First-principles data

crystal	system	method	remark	result
a Si dangling bond (backed by two Si and one O) near the interface of SiO2 on Si(001)	1.2 Å into the Si from interface 1, total charge 0, reaction: Si-H → bare Si + H in a nearby bond	RPBE + transition-state theory with a kT/h prefactor	one path at one site in one model; the same calculation in HSE06 missed its lab check	log10 of the forward rate constant (s⁻¹) from the ZPE-corrected barrier at 125 °C -20.2; log10 of the forward rate constant (s⁻¹) from the ZPE-corrected barrier at 400 °C -6.4; zero-point-corrected log10 of the reverse reaction rate in s⁻¹ at 125 °C 7.8; zero-point-corrected log10 of the reverse reaction rate in s⁻¹ at 400 °C 10.1
trivalent silicon defect bonded to three carbon atoms near the interface of SiO2 on the polar faces of 4H-SiC	0.8 Å into the 4H-SiC from interface 1, the Si face, (0001), of 4H-SiC against SiO2, total charge 0, reaction: Si-H + H2O → Si-OH + H2	HISS + transition-state theory with a kT/h prefactor	one path at one site in one model; not checked against measurements	log10 of the forward rate constant (s⁻¹) from the ZPE-corrected barrier at 125 °C -12.6; log10 of the forward rate constant (s⁻¹) from the ZPE-corrected barrier at 400 °C -2.0; zero-point-corrected log10 of the reverse reaction rate in s⁻¹ at 125 °C -15.5; zero-point-corrected log10 of the reverse reaction rate in s⁻¹ at 400 °C -3.7
Si_3≡Si• near SiO2 on Si0.75Ge0.25(001) strained to the Si lattice	0.8 Å into the Si0.75Ge0.25 from interface 2, total charge 0, reaction: Si-H → bare Si + H in a nearby bond	HISS + transition-state theory with a kT/h prefactor	one path at one site in one model; more than one step, with one saddle converged; the same calculation in HSE06 missed its lab check	log10 of the forward rate constant (s⁻¹) from the ZPE-corrected barrier at 125 °C -20.9; log10 of the forward rate constant (s⁻¹) from the ZPE-corrected barrier at 400 °C -6.9
regular Al-O bond near the interface of a-Al2O3 deposited on bixbyite In2O3(001)	2.0 Å into the amorphous Al2O3 from interface 2, total charge 0, reaction: Al-O + H2 → Al-H + H-O	r2SCAN+rVV10 + transition-state theory with a kT/h prefactor	one path at one site in one model; may include a change elsewhere in the stack; an end point may not be fully relaxed; the path dips below its start; not checked against measurements	log10 of the forward rate constant (s⁻¹) from the ZPE-corrected barrier at 125 °C 10.1; log10 of the forward rate constant (s⁻¹) from the ZPE-corrected barrier at 400 °C 11.5
near-interface Si dangling-bond defect (two Ge neighbors, one Si neighbor) in HfO2/SiO2/strained Si0.75Ge0.25(001) (lattice-matched in plane to Si)	0.6 Å into the Si0.75Ge0.25 from interface 4, the lower (001) face of Si0.75Ge0.25 against SiO2, total charge 0, reaction: Si• + HCl → Si-Cl + H	HISS + transition-state theory with a kT/h prefactor	one path at one site in one model; a route with other bond changes is lower; the released atom ends up bonded, not free; not checked against measurements	log10 of the forward rate constant (s⁻¹) from the ZPE-corrected barrier at 125 °C 5.5; log10 of the forward rate constant (s⁻¹) from the ZPE-corrected barrier at 400 °C 8.8; zero-point-corrected log10 of the reverse reaction rate in s⁻¹ at 125 °C 1.2; zero-point-corrected log10 of the reverse reaction rate in s⁻¹ at 400 °C 6.2
an Al dangling bond (backed by three N) near the interface of Si3N4 on the polar faces of Al0.25Ga0.75N	0.7 Å into the Al0.25Ga0.75N from interface 1, the metal face, (0001), of Al0.25Ga0.75N against Si3N4, total charge 0, reaction: Al• + H2 → Al-H + H	HSE06 + transition-state theory with a kT/h prefactor	one path at one site in one model; the H2 is bound to the site; the released atom ends up bonded, not free; not checked against measurements	log10 of the forward rate constant (s⁻¹) from the ZPE-corrected barrier at 125 °C 6.5; log10 of the forward rate constant (s⁻¹) from the ZPE-corrected barrier at 400 °C 9.3; zero-point-corrected log10 of the reverse reaction rate in s⁻¹ at 125 °C -1.5; zero-point-corrected log10 of the reverse reaction rate in s⁻¹ at 400 °C 4.6
Si DB with three Si nearest neighbours near the interface of Si(001)/SiO2/HfO2	0.4 Å into the Si from interface 1, the upper (001) face of Si against SiO2, total charge +1, reaction: Si-H + H in a bond of the channel → bare Si + H2	HSE06 + transition-state theory with a kT/h prefactor	one path at one site in one model; this method missed its lab check	log10 of the forward rate constant (s⁻¹) from the ZPE-corrected barrier at 125 °C 2.8; log10 of the forward rate constant (s⁻¹) from the ZPE-corrected barrier at 400 °C 7.2; zero-point-corrected log10 of the reverse reaction rate in s⁻¹ at 125 °C 7.1; zero-point-corrected log10 of the reverse reaction rate in s⁻¹ at 400 °C 9.7
dangling bond on an N atom bonded to two Si and one Ga, near Si3N4/polar-GaN interfaces	1.1 Å into the amorphous Si3N4 from interface 1, the Ga face, (0001), of GaN against Si3N4, total charge 0, reaction: N-H + H′2 → N-H′ + HH′	RPBE + transition-state theory with a kT/h prefactor	one path at one site in one model; not checked against measurements	log10 of the forward rate constant (s⁻¹) from the ZPE-corrected barrier at 125 °C -23.1; log10 of the forward rate constant (s⁻¹) from the ZPE-corrected barrier at 400 °C -8.2; zero-point-corrected log10 of the reverse reaction rate in s⁻¹ at 125 °C -23.1; zero-point-corrected log10 of the reverse reaction rate in s⁻¹ at 400 °C -8.2
a Si dangling bond (backed by three N) near the interface of SiO2 on Si3N4	2.0 Å into the amorphous Si3N4 from interface 1, total charge 0, reaction: Si-H → bare Si + H on a nearby anion	r2SCAN + transition-state theory with a kT/h prefactor	one path at one site in one model; not checked against measurements	log10 of the forward rate constant (s⁻¹) from the ZPE-corrected barrier at 125 °C -28.1; log10 of the forward rate constant (s⁻¹) from the ZPE-corrected barrier at 400 °C -11.1
trivalent Si center back-bonded to two Si atoms and one O atom near the Si(001)/Al2O3 interface	0.6 Å into the Si from interface 1, the upper (001) face of Si against Al2O3, total charge 0, reaction: Si-H + HF → Si-F + H2	r2SCAN+rVV10 + transition-state theory with a kT/h prefactor	one path at one site in one model; not checked against measurements	log10 of the forward rate constant (s⁻¹) from the ZPE-corrected barrier at 125 °C -6.6; log10 of the forward rate constant (s⁻¹) from the ZPE-corrected barrier at 400 °C 1.6; zero-point-corrected log10 of the reverse reaction rate in s⁻¹ at 125 °C -5.1; zero-point-corrected log10 of the reverse reaction rate in s⁻¹ at 400 °C 2.5
near-interface trivalent silicon (two Si back bonds, one O back bond), Hf0.5Zr0.5O2/SiO2 bilayer on Si(001)	0.5 Å into the Si from interface 4, the lower (001) face of Si against SiO2, total charge 0, reaction: Si• + H2 → Si-H + H	HSE06 + transition-state theory with a kT/h prefactor	one path at one site in one model; the released atom ends up bonded, not free; this method missed its lab check	log10 of the forward rate constant (s⁻¹) from the ZPE-corrected barrier at 125 °C 1.7; log10 of the forward rate constant (s⁻¹) from the ZPE-corrected barrier at 400 °C 6.5; zero-point-corrected log10 of the reverse reaction rate in s⁻¹ at 125 °C -2.5; zero-point-corrected log10 of the reverse reaction rate in s⁻¹ at 400 °C 4.0
regular near-interface Ge-Ge bond in a nitrided-GeO2/Ge(001) stack	1.1 Å into the Ge from interface 2, total charge 0, reaction: among the atoms of Ge-Ge + HF, a step that breaks Ge-Ge and F-H and forms Ge-H, Ge-H and Ge-F	r2SCAN+rVV10 + transition-state theory with a kT/h prefactor	one path at one site in one model; a more direct path may be much lower; not checked against measurements	log10 of the forward rate constant (s⁻¹) from the ZPE-corrected barrier at 125 °C -6.8; log10 of the forward rate constant (s⁻¹) from the ZPE-corrected barrier at 400 °C 1.5; zero-point-corrected log10 of the reverse reaction rate in s⁻¹ at 125 °C -0.9; zero-point-corrected log10 of the reverse reaction rate in s⁻¹ at 400 °C 5.0
oxygen vacancy near the a-HfO2/a-InGa3Zn2O8 interface	6.3 Å into the amorphous InGa3Zn2O8 from interface 1, total charge +2, reaction: H in the O vacancy + H on a nearby anion → the vacancy + H2	HSE06 + transition-state theory with a kT/h prefactor	one path at one site in one model; the H2 is bound to the site; a doubtful saddle; an unconfirmed saddle; not checked against measurements	log10 of the forward rate constant (s⁻¹) from the ZPE-corrected barrier at 125 °C -1.3; log10 of the forward rate constant (s⁻¹) from the ZPE-corrected barrier at 400 °C 4.7
near-interface regular Zn–O bond, a-SiO2 on a-InGaZnO4	0.6 Å into the amorphous SiO2 from interface 1, total charge 0, reaction: Zn-O + HCl → Zn-Cl + H-O	HISS + transition-state theory with a kT/h prefactor	one path at one site in one model; not checked against measurements	log10 of the forward rate constant (s⁻¹) from the ZPE-corrected barrier at 125 °C -20.7; log10 of the forward rate constant (s⁻¹) from the ZPE-corrected barrier at 400 °C -6.7; zero-point-corrected log10 of the reverse reaction rate in s⁻¹ at 125 °C 7.8; zero-point-corrected log10 of the reverse reaction rate in s⁻¹ at 400 °C 10.1
V_O near the orthorhombic Hf0.5Zr0.5O2(100)/amorphous SiO2 interface	1.8 Å into the amorphous SiO2 from interface 1, total charge +1, reaction: Si-H-Si → Si-Si + H on a nearby anion	r2SCAN + transition-state theory with a kT/h prefactor	one path at one site in one model; not checked against measurements	log10 of the forward rate constant (s⁻¹) from the ZPE-corrected barrier at 125 °C -5.6; log10 of the forward rate constant (s⁻¹) from the ZPE-corrected barrier at 400 °C 2.2; zero-point-corrected log10 of the reverse reaction rate in s⁻¹ at 125 °C -27.3; zero-point-corrected log10 of the reverse reaction rate in s⁻¹ at 400 °C -10.6
an As dangling bond (backed by one Al, one Ga and one In) near the interface of Al2O3 on As-terminated In0.5Ga0.5As(001)	1.0 Å into the In0.5Ga0.5As from interface 2, the lower As-terminated (001) face of In0.5Ga0.5As against Al2O3, total charge 0, reaction: As-H → bare As + H in a nearby bond	HSE06 + transition-state theory with a kT/h prefactor	one path at one site in one model; the bonds that change differ from those named; an end point may not be fully relaxed; more than one step, with one saddle converged; not checked against measurements	log10 of the forward rate constant (s⁻¹) from the ZPE-corrected barrier at 125 °C -1.9; log10 of the forward rate constant (s⁻¹) from the ZPE-corrected barrier at 400 °C 4.4
oxygen vacancy near the a-HfO2/a-InGaZnO4 interface	2.0 Å into the amorphous InGaZnO4 from interface 2, total charge +2, reaction: H in the O vacancy + H on a nearby anion → the vacancy + H2	r2SCAN + transition-state theory with a kT/h prefactor	one path at one site in one model; an end point may not be fully relaxed; a higher saddle may be missing; the path dips below its start; not checked against measurements	log10 of the forward rate constant (s⁻¹) from the ZPE-corrected barrier at 125 °C -3.5; log10 of the forward rate constant (s⁻¹) from the ZPE-corrected barrier at 400 °C 3.5
N dangling bond (backed by three Ga) near the interface of SiO2 on the polar faces of GaN	0.9 Å into the GaN from interface 2, the N face, (000-1), of GaN against SiO2, total charge +1, reaction: N-H + H on an anion → bare N + H2	HISS + transition-state theory with a kT/h prefactor	one path at one site in one model; more than one step, with one saddle converged; the reactants have a lower arrangement; a lower spin state wasn't relaxed; not checked against measurements	log10 of the forward rate constant (s⁻¹) from the ZPE-corrected barrier at 125 °C -58.1; log10 of the forward rate constant (s⁻¹) from the ZPE-corrected barrier at 400 °C -28.8
O vacancy close to the Al0.25Ga0.75N(0001)/Al2O3 interface	0.8 Å into the amorphous Al2O3 from interface 1, the Ga face, (0001), of Al0.25Ga0.75N against Al2O3, total charge +1, reaction: H in the O vacancy → the vacancy + H on a nearby anion	r2SCAN + transition-state theory with a kT/h prefactor	one path at one site in one model; not checked against measurements	log10 of the forward rate constant (s⁻¹) from the ZPE-corrected barrier at 125 °C -11.5; log10 of the forward rate constant (s⁻¹) from the ZPE-corrected barrier at 400 °C -1.3; zero-point-corrected log10 of the reverse reaction rate in s⁻¹ at 125 °C 7.5; zero-point-corrected log10 of the reverse reaction rate in s⁻¹ at 400 °C 9.9
oxygen vacancy near the Si4O5N2/Si(001) interface	0.8 Å into the amorphous Si4O5N2 from interface 1, total charge 0, reaction: among the atoms of Si-Si + H2, a step that breaks H-H and forms Si-H and Si-H	HSE06 + transition-state theory with a kT/h prefactor	one path at one site in one model; a more direct path may be much lower; not checked against measurements	log10 of the forward rate constant (s⁻¹) from the ZPE-corrected barrier at 125 °C 4.5; log10 of the forward rate constant (s⁻¹) from the ZPE-corrected barrier at 400 °C 8.2; zero-point-corrected log10 of the reverse reaction rate in s⁻¹ at 125 °C -22.7; zero-point-corrected log10 of the reverse reaction rate in s⁻¹ at 400 °C -7.9